Calculated properties

crystal, space group, case, theory, result
LiZnAs, P63/mmc, -, PET-OMAD-S (machine-learned potential), Voigt–Reuss–Hill shear modulus 44.35 GPa; modulus of elasticity (Hill average) 104.5 GPa; stiffness matrix element C11 169.4 GPa; stiffness matrix element C12 80.96 GPa; stiffness matrix element C13 -8.34 GPa; stiffness matrix element C33 85.65 GPa
TlSrFCl2, P21/m, at the lattice parameters of TlCdFCl2, HSE06+BSE, binding energy E_bind of the lowest momentum-direct exciton 0.761 eV; index of refraction at 589 nm (excitons included) 2.022
ordered W0.25Mo0.75C, Pmm2, -, HSE, density of states within about 0.2 eV of the Fermi energy 0.143 states/eV per atom
antifluorite Na2Se, -, -, GGA-PBEsol, Voigt–Reuss–Hill shear modulus 15.04 GPa; modulus of elasticity (Hill average) 37.66 GPa; stiffness matrix element C11 45.51 GPa; stiffness matrix element C12 15.23 GPa; stiffness matrix element C44 14.97 GPa; Poisson's ratio from the Hill-averaged bulk and shear moduli 0.252